Task: estimate the r2SCAN+U result for NiSbF5 [C2/c].
Answer: theoretical density 4.58 g/cc and energy relative to competing phases 80 meV per atom